r²SCAN+rVV10 run on GeSb2O6 (P312) finished: magnetic moment = 0.00 μB/atom